Calculated properties

| formula | space group | method | result |
|---|---|---|---|
| YPt2Al2 | I4/mmm | r2SCAN meta-GGA | solar absorptivity of a planar surface 30 %; Q_LSP (−ε′/ε″) at 633 nm 1.13; reflectivity R(λ = 633 nm) 72 %; light transmittance τ_v of a layer of thickness 10 nm under daylight illumination 41 % |
| tetragonal Pd6SnTe2 | I4mm | r2SCAN meta-GGA | solar absorptivity of a planar surface 37 %; Q_LSP (−ε′/ε″) at 350 nm 0.13; reflectivity R(λ = 350 nm) 37 %; light transmittance τ_v of a layer of thickness 10 nm under daylight illumination 26 %; difference in reflectivity between polarization directions at a wavelength of 350 nm 6 points; intermediate principal plasma energy normalized to the largest 1 |
| Ca2In5Si | P4/mmm | r2SCAN meta-GGA | solar absorptivity of a planar surface 18 %; Q_LSP (−ε′/ε″) at 532 nm 1.60; reflectivity R(λ = 532 nm) 80 %; light transmittance τ_v of a layer of thickness 10 nm under daylight illumination 22 %; difference in reflectivity between polarization directions at a wavelength of 532 nm 2 points |
| IrSn4 | Ccce | r2SCAN meta-GGA | solar absorptivity of a planar surface 40 %; Q_LSP (−ε′/ε″) at 633 nm 0.00; reflectivity R(λ = 633 nm) 56 %; light transmittance τ_v of a layer of thickness 10 nm under daylight illumination 15 %; difference in reflectivity between polarization directions at a wavelength of 633 nm 3 points; average interband ε_2 from 800 to 2500 nm 37.3 |
| tetragonal YPt2In7 | I4/mmm | r2SCAN meta-GGA | solar absorptivity of a planar surface 36 %; Q_LSP (−ε′/ε″) at 633 nm 0.17; reflectivity R(λ = 633 nm) 61 %; light transmittance τ_v of a layer of thickness 10 nm under daylight illumination 20 % |
| cubic PdCuZn2 | Fm-3m | r2SCAN meta-GGA | solar absorptivity of a planar surface 16 %; Q_LSP (−ε′/ε″) at 633 nm 8.90; reflectivity R(λ = 633 nm) 95 %; light transmittance τ_v of a layer of thickness 10 nm under daylight illumination 63 % |
| C15 HfZn2 | Fd-3m | r2SCAN meta-GGA | solar absorptivity of a planar surface 40 %; Q_LSP (−ε′/ε″) at 555 nm 0.36; reflectivity R(λ = 555 nm) 56 %; light transmittance τ_v of a layer of thickness 10 nm under daylight illumination 30 %; difference in reflectivity between polarization directions at a wavelength of 555 nm 0 points; intermediate principal plasma energy normalized to the largest 1 |
| SrCa7Pd2 | P4mm | r2SCAN meta-GGA | solar absorptivity of a planar surface 28 %; Q_LSP (−ε′/ε″) at 633 nm 1.88; reflectivity R(λ = 633 nm) 76 %; light transmittance τ_v of a layer of thickness 10 nm under daylight illumination 62 %; difference in reflectivity between polarization directions at a wavelength of 633 nm 0 points; average interband ε_2 from 800 to 2500 nm 37.4 |
| tetragonal CaZn2Ge2 | I4/mmm | r2SCAN meta-GGA | solar absorptivity of a planar surface 48 %; Q_LSP (−ε′/ε″) at 633 nm 0.00; reflectivity R(λ = 633 nm) 52 %; visible light transmittance of a 10 nm thick film 17 % |
| rhombohedral AuSn3Sb6 | R-3m | r2SCAN meta-GGA | solar absorptivity of a planar surface 13 %; Q_LSP (−ε′/ε″) at 633 nm 2.03; reflectivity R(λ = 633 nm) 87 %; light transmittance τ_v of a layer of thickness 10 nm under daylight illumination 15 %; difference in reflectivity between polarization directions at a wavelength of 633 nm 2 points; average interband ε_2 from 800 to 2500 nm 95.5 |
| tetragonal Mg2PdIn2 | P4/mmm | r2SCAN+rVV10 | solar absorptivity of a planar surface 16 %; Q_LSP (−ε′/ε″) at 633 nm 1.95; reflectivity R(λ = 633 nm) 86 %; light transmittance τ_v of a layer of thickness 10 nm under daylight illumination 21 %; difference in reflectivity between polarization directions at a wavelength of 633 nm 2 points; intermediate principal plasma energy normalized to the largest 1 |
| tetragonal SrIn6Bi | P4/mmm | r2SCAN meta-GGA | solar absorptivity of a planar surface 17 %; Q_LSP (−ε′/ε″) at 633 nm 1.67; reflectivity R(λ = 633 nm) 84 %; light transmittance τ_v of a layer of thickness 10 nm under daylight illumination 19 % |
| L10 PtCd | - | r2SCAN meta-GGA | solar absorptivity of a planar surface 35 %; Q_LSP (−ε′/ε″) at 633 nm 0.39; reflectivity R(λ = 633 nm) 60 %; light transmittance τ_v of a layer of thickness 10 nm under daylight illumination 31 %; difference in reflectivity between polarization directions at a wavelength of 633 nm 13 points; intermediate principal plasma energy normalized to the largest 0.82 |
| orthorhombic NbPt2 | Immm | r2SCAN meta-GGA | solar absorptivity of a planar surface 40 %; Q_LSP (−ε′/ε″) at 633 nm 0.00; reflectivity R(λ = 633 nm) 57 %; light transmittance τ_v of a layer of thickness 10 nm under daylight illumination 18 % |
| orthorhombic LiMgGa | Cmcm | r2SCAN meta-GGA | solar absorptivity of a planar surface 31 %; Q_LSP (−ε′/ε″) at 250 nm 2.41; reflectivity R(λ = 250 nm) 78 %; light transmittance τ_v of a layer of thickness 10 nm under daylight illumination 17 % |
| tetragonal CaMgIn6 | P4/mmm | r2SCAN meta-GGA | solar absorptivity of a planar surface 15 %; Q_LSP (−ε′/ε″) at 633 nm 1.96; reflectivity R(λ = 633 nm) 86 %; light transmittance τ_v of a layer of thickness 10 nm under daylight illumination 19 %; difference in reflectivity between polarization directions at a wavelength of 633 nm 1 points |